{"formula": "OH-terminated α-cristobalite SiO2(101) with 4.9 single Si-OH groups per nm²", "case": "band of the Si-O stretch of OH bonded to Al and Si (one mode per cell) at the reacting site after the step O-SiMe3* + AlMe3 → O-AlMe2* + SiMe4 (earlier: SiMe3(NMe2) binds at O-H and loses NMe2 as HNMe2), cell covering 1.6 square nanometres", "xc": "DFT (PBEsol)", "remark": "the product may have lower forms", "avg. bond length (stretching bonds) [Å]": 1.690}